Compound; Space group; System; Functional; Remark; Work function Φ [eV]
ScPdAu4; C2/m; (010) surface, 4.3 Å film; r2SCAN+D3(BJ)-ATM; -; 5.01
Si2Te; -; point defect V_{Si}⁰ (next to 2 Si and 2 Te) in a sheet, supercell size: 24 atoms; r2SCAN+SOC; doubtful; 4.16
MoWS2Te2; -; point defect As_{S} (next to 1 Mo and 2 W) in a sheet, 1 out of 12; PBEsol; doubtful; 4.25
(11-20) Pd3Mo surface; R-3m, rhombohedral; 4.1 Å slab; PBEsol; -; 4.72
(001) NiHfSc surface; Pnma, orthorhombic; 15.3 Å slab; r²SCAN; -; 3.01
Pd4Ag5; I4/mmm; (001) surface, 6.0 Å film; LDA; doubtful: the k-mesh, or the interpolation on it, may be too coarse; 5.07
(101) Ga2Ir3Fe surface; P4/mmm, tetragonal; 5.7 Å slab; PBEsol; -; 4.70
(100) YGe3 surface; Cmcm, orthorhombic; 10.0 Å slab; r²SCAN; -; 4.22